Simulation summary

tetragonal Ca2 Pt5 Si2 [P4/mmm, No. 123] / r2SCAN meta-GGA / E_f: -0.97 eV per atom
tetragonal Cu5 In2 Mg1 [P4/mmm, No. 123] / r2SCAN meta-GGA / E_f: -0.03 eV per atom
Ti3TaPd2 [P4/mmm] / r2SCAN meta-GGA / E_f: -0.37 eV per atom
monoclinic Ba2 Se3 Y1 [C2/m, No. 12] / r2SCAN+rVV10 / E_f: -2.24 eV per atom
triclinic C10H15Cl2CrO [P-1, No. 2] / r2SCAN+rVV10 / E_f: -0.30 eV per atom
monoclinic BiCmBr6 [C2, No. 5] / r2SCAN+rVV10 / E_f: -1.41 eV per atom
trigonal F9 Hg2 Tl3 Zn1 [P-3m1, No. 164] / r2SCAN meta-GGA / E_f: -1.93 eV per atom
La2Cu3GaSn4 [P-4m2] / r2SCAN meta-GGA / E_f: -0.48 eV per atom
rhombohedral Mg2 Mn1 O6 W1 [R3, No. 146] / r2SCAN+U / E_f: -2.56 eV per atom
Zr6NiSe2 [P-62m] / r2SCAN meta-GGA / E_f: -0.80 eV per atom
triclinic Br3 Cl1 W1 [P-1, No. 2] / r2SCAN+U+rVV10 / E_f: -0.63 eV per atom
monoclinic Au1 Bi2 Pd6 [C2/m, No. 12] / r2SCAN meta-GGA / E_f: -0.21 eV per atom
tetragonal Si2 Ta1 Zr2 [P4/mbm, No. 127] / r2SCAN meta-GGA / E_f: -0.88 eV per atom
monoclinic Cl7 Mn2 Tl2 [C2/m, No. 12] / r2SCAN+U+rVV10 / E_f: -1.32 eV per atom
hexagonal Ca1 Ga1 Ge1 [P63/mmc, No. 194] / r2SCAN meta-GGA / E_f: -0.62 eV per atom
monoclinic Cr1 K1 Sn1 Te3 [P21/m, No. 11] / r2SCAN+rVV10 / E_f: -0.61 eV per atom